Crystal & Symmetry & System & Method & Remark & Result \\
\hline
m-hafnium oxide & - & S atom occupying an O lattice site (SO), on the O site with 3 Hf neighbours at a mean 2.08 Å, net spin 0 μB at charge +6 and 1 μB at charge +5, in a metastable form at charge +6 & DD-r2SCAN & it has rearranged away from the named sites; the same atoms are lower as another defect; one charge is never the lowest (negative U); an unsure charge correction; such values missed their lab check & vertical emission energy for recombination of a conduction band electron with the defect in charge state +6 2.37 eV \\
SiH$_{3}$N(CH$_{3}$)$_{2}$* on Ni/Si-terminated NiSi(111) & - & - & rev-vdW-DF2 & this method missed its lab check on binding energies; some starts fell apart, so it may be short-lived & harmonic free energy of adsorption at 10 Pa and 200 °C 0.21 eV; harmonic free energy of adsorption at 10 Pa and 300 °C 0.49 eV; harmonic free energy of adsorption at 10 Pa and 400 °C 0.77 eV \\
Si-terminated fluorite NiSi2(111) / 4 atomic planes of hcp Ru(0001) / Si-terminated fluorite NiSi2(111) junction & - & listed from the bottom up, matched at 7:13:7 surface cells, strained by up to 2.2%, each crystal's close-packed rows turned from the last one's by 5° then 5°, the two leads aligned & r2SCAN + Landauer transport & this method missed its lab check on sharp joins of pure metals; an idealized interface & specific resistance (resistance × area) 4.05 fΩ m²; mean electron reflection probability 71.0 %; area-normalised Landauer conductance, G/A 0.1755 ×10¹⁵ S/m² \\
CH_ad → C$_{ad}$ + H_ad on the (111) surface of Mo & - & - & harmonic transition-state theory on r2SCAN+rVV10//rev-vdW-DF2 & the same calculation in rev-vdW-DF2 missed its lab check on barriers & log₁₀ of the forward rate constant k$_{f}$ (s⁻¹) at 200 °C 6.2; log₁₀ of the forward rate constant k$_{f}$ (s⁻¹) at 300 °C 7.5; log₁₀ of the forward rate constant k$_{f}$ (s⁻¹) at 400 °C 8.4; base-10 logarithm of the per-site reverse rate constant in s⁻¹ at 300 °C and unit coverages 6.4 \\
Al & Fm-3m & Co-O pair (Co on Al's site and interstitial O), 108-site supercell, 4.41 Å apart, sharing 1 host neighbour, O beside 4 Al & r2SCAN & - & change in relaxation volume upon pair formation 0.9 Å^3; largest shift in position of any host atom 0.20 angstrom; net Bader charge of cobalt -1.27 e; nearest Co–Al separation 2.67 angstrom; offset Δr(Co) from the lattice site 0.09 angstrom; net Bader charge of oxygen -1.85 e \\
clean (0001) surface of ruthenium & - & Cl atom (in Cl3Mo; bonded to Mo, and to Ru of the surface; Cl-Mo 2.48 Å, Cl-surface Ru 2.52 Å) of the adsorbed product of the step MoCl4* → MoCl3* + Cl* (earlier: MoCl5 dissociates at its bond to Cl), coverage 0.99 per nm² & RPBE ΔSCF on r2SCAN+rVV10 geometries & not checked against measurements; the product may have lower forms & Cl 2p3/2 core-electron binding energy shift (ΔCEBE) relative to Cl bound to H in an isolated HCl molecule once the adsorbate-free substrate's work function is added -4.10 eV \\
amorphous In-Ga-Zn-O (In:Ga:Zn = 2:2:1) & - & O atom (bonded to 1 In, 1 Ga and 1 Zn; to 2 In, 1 Ga and 1 Zn without the defect; 3.03 Å from the defect) at interstitial H (charge -1; as a hydroxyl; nearest metals Zn at 2.3 Å, Zn at 2.4 Å, Ga at 2.7 Å, Zn at 2.7 Å and Ga at 2.7 Å) & HSE06 on r2SCAN geometries & such values missed their lab check; a learned potential made the glass; the structure isn't a minimum in HSE06; metals trap two of the electrons, and in HSE06 such forms are almost never as stable as charge +1 & ¹⁷O quadrupolar coupling constant C_Q 4.46 MHz \\
amorphous HfO2 on amorphous Al2O3 & - & Al atom (bonded to 4 O at 1.71 to 1.72 Å; 2.2 Å from the defect's centre; 1.5 Å into the amorphous Al2O3 from the interface) at an O vacancy (charge +2; 1.9 Å into the amorphous Al2O3 from the interface) in a stack & HSE06 & one small model of the interface; includes a wider rearrangement of the stack & ground-state IAO charge of Al 1.31 e \\
Ti(CH$_{3}$)Cl$_{3}$ adsorbed on the Al-terminated (110) surface of γ-TiAl & - & - & rev-vdW-DF2 & - & shortest bond from adsorbate Ti to surface Ti 2.74 angstrom; shortest Ti-Al distance (adsorbate Ti, surface Al) 2.76 angstrom; shortest C-Al distance (adsorbate C, surface Al) 2.16 angstrom; shortest Cl-Al distance (adsorbate Cl, surface Al) 2.34 angstrom; Ti–C bond length in the adsorbate 2.33 angstrom; longest C-H bond length in the adsorbate 1.11 angstrom \\
initially uncovered monoclinic-phase ZrO$_{2}$ (-111) facet following adsorption of 1.5 HF per square nanometre & - & 1.33 nm² cell & r2SCAN+rVV10 & - & initial-state mean Bader charge of the surface zirconium atoms that go on to bond 1 added F 2.65 e; mean net atomic charge (Bader) after modification, surface Zr with 1 added F neighbors 2.70 e; initial mean bond distance to back-bonded O neighbours, intact bonds, for surface Zr that takes up 1 added F 2.115 angstrom; mean Zr–O back-bond length after modification, intact back bonds of surface Zr bonded to 1 added F 2.180 angstrom \\
the reaction MoO(OH)Br2* → MoOBr2* + OH* on Si-terminated Mo3Si(110) & - & - & rev-vdW-DF2 & this method puts whole depositions too far uphill & reaction energy with each species adsorbed separately -0.03 eV \\
amorphous SiO$_{2}$ with 4.1 OH/nm² & - & reaction [C5H13O2Si]* + Mo(PhEt)2 → [C5H13O2Si]Mo(PhEt)* + PhEt (Mo(PhEt)2 = bis(ethylbenzene)molybdenum) at a full inhibitor layer of trimethoxy(propyl)silane (bound by Si(nPr)(OMe)3 + H* → SiC5H13O2* + CH4O; 2.8 per nm²), 1.45 nm² cell & r2SCAN+rVV10 & not checked against measurements; one patch of a glass that a learned potential made; the slab has a lower form & reaction energy between isolated reactants and isolated products 1.92 eV \\